Computed values

| Crystal | Space group | Case | Theory | Remark | Result |
|---|---|---|---|---|---|
| Ru (0001), bare | - | reaction MoCl5 → MoCl4* + Cl* at a full inhibitor layer of 3-hexyne (bound by hexyne → C6H9* + ½ H2; 3.2 per nm²), 1.57 nm² of surface per supercell | rev-vdW-DF2//r2SCAN+rVV10 | not checked against measurements; an unconfirmed saddle | transition-state energy relative to the separated reactants -0.55 eV; shift of the transition-state energy by the inhibitor, inhibited less uninhibited surface, each at its best site 4.53 eV |
| a single Ir adatom on Si(111), with one F on each top Si atom | - | - | r2SCAN+rVV10 | it lies within the top layers, so is no ordinary adatom; may depend on the cell and k-mesh; an idealized termination | closest Si separation at the energetically most favourable adsorption site 2.35 Å; adatom z coordinate at its ground-state site, with the clean surface's topmost atom at z = 0 -1.82 Å; absolute value of the Hirshfeld-projected spin moment on the adatom, most stable site 0.11 Bohr magnetons |
| monoclinic HfO2(-111) ALD starting surface with 2.3 terminal hydroxyls and 2.3 bridging hydroxyls (OH) per nm² | - | reaction O-H* + Zr(NMe2)4 → O-Zr(NMe2)3* + HNMe2 (first ligand exchange), slab model with a 1.31 nm² lateral cell | r2SCAN+rVV10 | - | ZPE contribution to the surface reaction barrier Ea, referenced to the adsorbed reactant -0.08 eV; ΔZPE of the transition state relative to the separated reactants -0.05 eV; ZPE correction to the adsorption energy of the unreacted adsorbed state 0.03 eV; zero-point energy correction to the reaction energy from the separated reactants to the separated products 0.03 eV |
| perovskite cell of 8 SrTiO3 units with 3 of its titanium atoms replaced by zirconium | - | single SQS realization, relaxed to zero stress then held at constant strain, P1 symmetry, a ≤ b ≤ c in the pseudocubic frame, monodomain state at 0 K | DFT (LDA) | the same calculation in r2SCAN+rVV10 missed its lab check; the cell is polar, so this may be a frozen ferroelectric's response; omits the quantum motion that keeps real SrTiO3 non-polar | lowest principal value of the static dielectric constant κ 61.8; second-largest eigenvalue of the total (electronic + ionic) dielectric tensor 88.6; largest principal static dielectric constant 96.4 |
| gallium-doped Al0.67Sc0.33N, hexagonal BN-like polymorph with planarity enforced, 50% cation-site doping | - | cell and ions relaxed to zero stress, single Ga24Sc16Al8N48 SQS cell | r2SCAN+rVV10 | - | volume/cation 23.01 Å3; ratio of the c to the a lattice parameter 1.300 |
| Me-amd adsorbed on Al-terminated θ-CuAl2(001) precovered with 10.9 Al per nm² | - | 1.46 nm² cell, Me-amd: N,N'-dimethylacetamidinate | rev-vdW-DF2 | this method missed its lab check on clean surfaces | formation energy relative to CH4(g), NH3(g) and H2(g) 2.40 eV; change in adsorbate binding energy from the clean surface (positive = weakened, negative = strengthened) 0.01 eV |
| the reaction Co(acac)3(g) + Si2Cl6(g) + 15/2 H2(g) → CoSi2(s) + 2 CH2CO(g) + 5 C2H4(g) + CO(g) + 6 HCl(g) + 3 H2O(g) | - | acac: acetylacetonate | rev-vdW-DF2 | this method missed its lab check, putting depositions too far uphill | reaction energy from total electronic energies 9.23 eV; reaction free energy at 200 °C with each gas at 1 bar 2.80 eV; reaction free energy at 300 °C with each gas at 1 bar 1.45 eV; reaction free energy at 400 °C with each gas at 1 bar 0.14 eV |
| a-Ga2O3 | - | O vacancy holding one H (charge 0; as H on metal; the missing O was bonded to 3 Ga; nearest metals Ga at 1.7 Å, Ga at 1.8 Å, Ga at 2.4 Å, Ga at 3.0 Å and Ga at 3.2 Å) | DFT-r2SCAN | not checked against measurements; a learned potential made the glass; this form is never the stable one in HSE06 | square root of the second central moment of the full EPR spectrum due to In, Ga and H hyperfine interactions 64.6 mT; rms width of the whole ESR spectrum from In, Ga and H hyperfine coupling with the dominant nucleus omitted 44.4 mT; spin participation ratio (as a fraction of a cell of about 180 atoms) 0.039 |
| Ni2ZnGe | Fm-3m | r2SCAN structure | r2SCAN+SOC | - | areal ballistic conductance for transport normal to the (001) plane 1.05 ×10¹⁵ S/m²; areal ballistic conductance for transport normal to the (110) plane 1.04 ×10¹⁵ S/m²; areal ballistic conductance for transport normal to the (111) plane 1.05 ×10¹⁵ S/m² |
| a-In–Ga–Zn–O with cation ratio In:Ga:Zn = 1:1:4 | - | Zn atom (bonded to 5 O; 3.67 Å from the defect) at an O vacancy holding one H (charge +1; as H on metal; the missing O was bonded to 2 Ga and 1 Zn; nearest metals Zn at 1.9 Å, Ga at 1.9 Å, Ga at 1.9 Å, Ga at 3.2 Å and Ga at 3.4 Å) | HSE06 on r2SCAN geometries | such values missed their lab check; a learned potential made the glass | ⁶⁷Zn NMR quadrupolar coupling parameter C_Q -3.4 MHz |
| SiH2I2/β-Si3N4(0001) with 6.0 F nm⁻² and 6.0 NH nm⁻² | - | adsorbed as the whole molecule, 0.67 per square nanometre | r2SCAN+rVV10 | - | distortion energy of the surface on adsorption 0.01 eV; adsorbate preparation energy 0.00 eV; interaction energy of adsorbate and substrate frozen in their adsorbed geometries -0.49 eV; nonlocal correlation contribution to the adsorption energy (dispersion) -0.33 eV; change in zero-point energy upon adsorption 0.02 eV; maximum harmonic frequency of the adsorbate 2315 1/cm |
| Σ5 (310)[001] symmetric tilt grain boundary in bcc V | - | - | r2SCAN + Landauer transport | this method missed its lab check; may be that of a magnetically ordered state, which other functionals don't give; may not be converged; its magnetic state is unsure | specific resistance 0.711 fΩ m²; mean probability of electron backscattering at the interface 60.6 %; Landauer G/A 0.8526 ×10¹⁵ S/m² |